DFT results

When TlScF6 in R-3 (uniaxial [0001] strain of +1.2%) is calculated with M06-SX, the calculated direct band gap is 7.023 eV.

We ran DFT-HSE06 on RaS2 in C2/c ((001) biaxial strain, ε = -0.8%) and found that its calculated direct band gap is 2.824 eV, its E_strain is 0.642 meV/atom and its average in-plane stress (tensile positive) is -0.384 GPa.

When CsRbLi4BiSb in Pmm2 (under 8 GPa) is calculated with DFT-HSE06, the calculated direct band gap is 1.603 eV.

We ran GW (G₀W₀@PBE) on RbScGeCl6 in P312 ((10-10) biaxial strain, ε = -2.25%) and found that its calculated direct band gap is 5.767 eV.